DFT results

r2SCAN, from the Fermi surface predicts that Sc3TeSe in P21/m has a ⟨ωp⟩ of 2.05 eV.
r2SCAN+D4, for the best-conducting or the mean polarisation gives Sb₅Te₄ in P-3m1 (remark: above a zero of ε1 at 0.49 eV that is too damped to count) a lowest plasmon excitation energy (polarization-averaged or polarized along the best-conducting direction) of 16.08 eV.